Simulation summary

According to r²SCAN, an O atom (bonded to 2 In and 2 Zn; 3.73 Å from the defect) at interstitial H (charge -1; as a hydroxyl; nearest metals In at 2.6 Å, In at 2.6 Å, Ga at 2.7 Å, Ga at 2.8 Å and In at 2.8 Å) in amorphous InGaZnO4 with a low mass density of 5.24 g cm⁻³ (remark: not checked against measurements; a learned potential made the glass; metals trap two of the electrons, and in HSE06 such forms are almost never as stable as charge +1; without the cell's charged background, about 0.2 eV higher per unit of positive charge; with the core hole its sign may differ) has a ΔEB(O 1s, initial state) with respect to the pristine-film O average of 0.52 eV and a defect-induced initial-state shift in the O 1s binding energy of the same atom of 0.06 eV. At the optB88-vdW//r2SCAN+rVV10 level, methoxytrimethylsilane adsorbed on amorphous SiO2 with 4.1 OH/nm² (1.45 nm² surface unit cell) (remark: not checked against measurements; one patch of a glass that a learned potential made; the slab has a lower form) shows an E_ads of the molecule (negative = bound) of -1.25 eV. According to binary-encounter-Bethe (BEB) theory on Hartree-Fock orbitals with an ωB97M-V threshold, gaseous MoBr (name: molybdenum monobromide) (remark: not checked against measurements; its ionization threshold is unsure; Hartree-Fock's electronic state may differ from DFT's) has a σ_ion (total, electron impact, 50 eV) of 10.2 Å², a σ_ion (total, electron impact, 70 eV) of 10.3 Å², a σ_ion (total, electron impact, 100 eV) of 9.61 Å², a σ_ion (total, electron impact, 200 eV) of 7.30 Å², a σ_ion (total, electron impact, 500 eV) of 4.17 Å² and a σ_ion (total, electron impact, 1000 eV) of 2.50 Å². According to r2SCAN+rVV10, the reaction HfCp(NMe2)3 → Hf(C5H5)(NMe2)2* + NMe2* (HfCp(NMe2)3 = (cyclopentadienyl)tris(dimethylamido)hafnium) at a full inhibitor layer of pivalic acid (bound by tBuCOOH → C5H9O2* + ½ H2; 3.8 per nm²), less one molecule per cell, on clean (0001) facet of Ru (1.57 nm² surface unit cell) (remark: not checked against measurements; the inhibitors move aside, over an unknown barrier) has a transition-state energy relative to the separated reactants of 1.05 eV, a transition-state energy relative to the adsorbed state of 1.80 eV, a shift of the transition-state energy by the inhibitor, inhibited less uninhibited surface, each at its best site of 3.54 eV and a reaction energy with the products still adsorbed, referenced to the separated reactants of 0.27 eV. At the r²SCAN level, the carbon-nitrogen pair (C_Si–N_Si) in diamond cubic Si (space group Fd-3m, No. 227) (most stable configuration of each charge state) shows a (−1/0) defect level above the top of the valence band of 0.36 eV, a pressure derivative of the (0/-1) level position above the valence-band maximum of -14 meV/GPa and a pressure dependence of the (0/-1) level depth below EC, d(EC − ET)/dP of -4 meV/GPa. At the B2GP-PLYP-D3(BJ)//ωB97X-D3(BJ) level, the gas-phase ion-pair formation e⁻ + n-C3F7 → C3F6⁺ + F⁻ + e⁻ (parent molecule: heptafluoropropyl radical) (remark: not checked against measurements) shows a thermochemical threshold at 0 K of 9.54 eV. At the one-shot HSE06 on r2SCAN+rVV10 orbitals and geometries level, an m-HfO2 (-111) slab in vacuum (P21/c, 5 cation layers) (4 H2O(ads) per side per cell, cell area 44 Å²) (remark: not checked against measurements; some molecules are loosely bound and turn easily; sensitive to the arrangement of H) shows an ionization energy shift with respect to the bare film (referenced to the bulk band edge, average of both faces) of -1.84 eV. At the B2GP-PLYP-D3(BJ)//ωB97X-D3(BJ) level, the gas-phase dissociation GeOBr2 → GeBr2 + O (remark: not checked against measurements) shows a bond strength (BDE, 0 K) of 3.43 eV.